First-principles data

compound & symmetry & case & functional & remark & formation energy [eV] \\
\hline
CrSnO2 & R-3m & neutral Cr vacancy, 28-atom cell, from the pure elements & GGA-PBEsol & - & 2.85 \\
La$_{5}$Si$_{3}$O & Fmmm, orthorhombic & neutral vacant La site (Vac$_{\mathrm{La}}$) (14-fold site), 36-site supercell, all Δμ = 0 relative to the elemental phases & N12 & doubtful: it includes the strain energy of another functional's geometry & 1.90 \\
NbMo$_{4}$SSe$_{9}$ & - & neutral Nb-on-Mo antisite (Nb$_{\mathrm{Mo}}$) (next to 6 Se) in a sheet, 30-site supercell, all Δμ = 0 relative to the elemental phases & GGA-PBEsol & - & -0.38 \\
Bi$_{2}$STeI$_{2}$ & - & neutral S-on-Te antisite (S$_{\mathrm{Te}}$) in a sheet, 36-site supercell, all Δμ = 0 relative to the elemental phases & PET-OMat-S (machine-learned potential) & - & -0.22 \\
Mn$_{2}$SCl$_{2}$ & C2/m, monoclinic & neutral vacant Cl site (Vac$_{\mathrm{Cl}}$), 30-site supercell, all Δμ = 0 relative to the elemental phases & PET-OMat-S (machine-learned potential) & doubtful: it includes the strain energy of another functional's geometry & 2.92 \\
La4Zn3Bi8 & Fmm2 & neutral Zn-on-Bi antisite (site 2 of 3), 30-atom cell, from the pure elements & r²SCAN & doubtful & 1.44 \\
PbSn$_{3}$S$_{4}$ & Pm, monoclinic & neutral Pb self-interstitial (Pb$_{\mathrm{i}}$), 32-site supercell, all Δμ = 0 relative to the elemental phases & MS1 & doubtful: it includes the strain energy of another functional's geometry & 3.04 \\
Fe$_{3}$Pd$_{5}$ & Cmmm, orthorhombic & neutral vacant Pd site (Vac$_{\mathrm{Pd}}$) (site 1 of 3), Fe-rich limit, 32-atom supercell & r²SCAN & - & 1.47 \\
Y$_{5}$RhAu$_{4}$ & P4/mmm, tetragonal & neutral vacant Y site (Vac$_{\mathrm{Y}}$) (site 2 of 3), 40-site supercell, all Δμ = 0 relative to the elemental phases & MS0 & doubtful: it includes the strain energy of another functional's geometry & 2.78 \\
Y2PdGa7 & P4mm & neutral Ga interstitial, 30-atom cell, from the pure elements & optB88-vdW & doubtful: it includes the strain energy of another functional's geometry & 2.36 \\
CaRhAsF & P4/nmm, tetragonal & neutral vacant As site (Vac$_{\mathrm{As}}$), 32-site supercell, all Δμ = 0 relative to the elemental phases & SevenNet-l3i5 (machine-learned potential) & - & 1.19 \\
Ti$_{2}$Ni$_{2}$Sn & P4$_{2}$/mnm, tetragonal & neutral vacant Sn site (Vac$_{\mathrm{Sn}}$), 40-site supercell, all Δμ = 0 relative to the elemental phases & r2SCAN+SOC & doubtful: it includes the strain energy of another functional's geometry & 3.39 \\